DFT results

When a C atom (in C3H9Si; bonded to 3 H and Si; one of 3 alike) of the adsorbed product of the step O-H* + SiMe3Cl → O-SiMe3* + HCl on amorphous SiO2 bearing 4.1 OH groups per square nanometer (coverage 0.69 per nm²) is calculated with r2SCAN+rVV10 (remark: one small patch, and a learned potential made the glass; the surface is metastable, as it has a lower form; the product may have lower forms), the bond distance R(C–H) is 1.09 Å, the bond distance R(C–Si) is 1.86 Å and the height above the topmost non-hydrogen atom of the adsorbate-free surface is 1.7 Å.